Computed values

amorphous oxide of In and Zn in the atomic ratio 2:1, O atom (bonded to 3 In and 1 Zn at 1.93 to 2.31 Å), defect-free, melt-quenched sample 8 by r2SCAN with semicore states (remark: such values missed their lab check; a learned potential made the glass) → ¹⁷O quadrupolar coupling constant C_Q -1.57 MHz
amorphous oxide of Ga and Zn in the atomic ratio 1:2, Ga atom (neighbours O at 1.84, 1.87 and 1.92 Å; H at 1.54 Å; nearest metal Ga at 3.06 Å; 1.54 Å from the defect) at an O vacancy holding two H (charge 0; as two H on metals; the missing O was bonded to 1 Ga and 3 Zn; nearest metals Zn at 2.0 Å, Ga at 2.2 Å, Zn at 2.3 Å, Zn at 2.3 Å and Ga at 3.3 Å) by r2SCAN meta-GGA (remark: such values missed their lab check; a learned potential made the glass) → C_Q(⁷¹Ga) -20.7 MHz, η (EFG) 0.68
indium gallium zinc oxide (InGaZnO4) [P2/m], oxygen–oxygen defect pair (O(i)–O(i)), no cation disorder, net spin moment per supercell 1 μB in charge state -1 and 0 μB in charge state -2 by r2SCAN meta-GGA (remark: one charge is never the lowest (negative U); the pair isn't bound at some charges; such values missed their lab check) → photoluminescence linewidth at 0 K for recombination of a valence-band hole with the defect in charge state -2 0.34 eV
surface reaction CH3CH2I* → CH2CH2I* + H* on the (111) face of rhodium at an initial methylcyclopentadienyl (MeCp) coverage of 1.9 nm⁻², periodic surface cell of 1.57 square nanometres by r2SCAN+rVV10//rev-vdW-DF2 (remark: the same calculation in rev-vdW-DF2 missed its lab check on clean surfaces' barriers; only an estimate, as no saddle converged; the slab's lower magnetic state isn't used; a reactant or product has no intact minimum; the clean surface's cell may differ in width; further bonds break past the saddle) → ΔETS relative to the clean surface (gas-phase reference for both) 0.90 eV
aluminum nitride (AlN), zirconium–hydrogen defect pair (Zr(Al)–H(i)), charge -1, spin 1/2, about Cs symmetry, nucleus: N with 3 Al at 1.84 to 1.85 Å and 1 Zr at 2.20 Å, 2.2 Å from the atom with the most spin by HSE06 hybrid DFT → principal component of A(¹⁴N) with the smallest absolute value 1.62 MHz, ¹⁴N A-tensor eigenvalue of intermediate magnitude -2.70 MHz, principal ¹⁴N hyperfine coupling constant of largest magnitude -2.86 MHz, core-polarization correction to the ¹⁴N Fermi-contact hyperfine coupling -0.82 MHz
Si2Cl6 adsorbed on θ-TaN(0001), with a full layer of NH in the places of the next N, coverage 1.12 per nm², intact by r2SCAN+rVV10 (remark: an idealized termination) → sum of the net atomic Bader charges over the adsorbate -0.02 e, work function change upon adsorption 0.04 eV
bare GaAs(110), O atom (bonded to Ru, and to Ga of the surface; one of 2 alike) of intact adsorbed RuO4, coverage 0.74 per nm² by HSE06 ΔSCF on r2SCAN+rVV10 geometries (remark: not checked against measurements; partly dissociated, with a bond stretched by over 18%; a bond of the surface opens) → O 1s core-level shift (CLS) from the line of O bound to Ru in gas-phase RuO4 -5.01 eV
reaction MoO2(acac)2* + H* → MoO2(acac)* + Hacac* on Mo(111), Hacac: acetylacetone (enol), acac: acetylacetonate by harmonic transition-state theory on r2SCAN+rVV10//rev-vdW-DF2 (remark: the same calculation in rev-vdW-DF2 missed its lab check on barriers; probably too high; only an estimate, as no saddle converged) → common logarithm of the rate constant of the forward reaction in s⁻¹ per site, at 200 °C and unit coverages 3.2, common logarithm of the rate constant of the forward reaction in s⁻¹ per site, at 300 °C and unit coverages 5.3, common logarithm of the rate constant of the forward reaction in s⁻¹ per site, at 400 °C and unit coverages 6.8, log₁₀(k_−1/s⁻¹), reverse step, per site with θ = 1 for each reacting adsorbate, T = 300 °C 5.3